According to PBEsol, monoclinic Ba2ThCu2Se5(010) surface in C2/m, no. 12 (6.3 Å thick) has a conduction band minimum below the vacuum level of 3.61 eV. At the r²SCAN+rVV10 level, the (11-20) surface of YNi2CuGa4 in R-3m (4.1 Å film) shows a surface energy σ of 1.49 J m-2. At the r²SCAN level, hexagonal Mg4IrPdIn2 in P-6m2, no. 187 shows a volume per atom of 19.5 Å³/atom. According to PBEsol, palladium at the indium position (Pd_In) in 3R-CuInO2 (1/7 substitution) has a total spin magnetic moment of the cell of 0.926 Bohr magnetons and a maximum spin magnetic moment on a single atom of 0.504 Bohr magnetons. According to vdW-DF-cx, tetragonal NiFe(100) surface in P4/nmm, no. 129 (4.9 Å thick) (remark: doubtful: it includes the strain energy of another functional's geometry) has a surface energy σ of 3.24 J m-2. At the PET-MAD-S 1.6 (machine-learned potential) level, Pb2CdSe3 in Immm shows a G_VRH of 20.70 GPa, a Young's modulus (Voigt–Reuss–Hill average) of 54.87 GPa, a Poisson's ratio (Voigt–Reuss–Hill average) of 0.325, a longitudinal acoustic velocity (polycrystalline average) of 3.213 km s⁻¹, an isotropic aggregate V_S of 1.636 km s⁻¹ and an elastic-constant Debye temperature T_D of 181.2 K. According to SG4, rhombohedral Hf3TiVN5 in R3m, no. 160 has a density of states N(E) averaged over approximately E_F ± 0.4 eV of 0.469 states/eV per atom. According to PBEsol, nickel at the cobalt position (Ni_Co) (12-fold site) in tetragonal GdCo9Si2 in I41/amd, no. 141 (1/18 substitution) has a density of states N(E) averaged over approximately E_F ± 0.4 eV of 1.204 states/eV per atom, a spin polarisation in the vicinity of the Fermi level of -33.55 %, a total spin magnetic moment of the cell of 30.24 Bohr magnetons and a maximum spin magnetic moment on a single atom of 6.859 Bohr magnetons.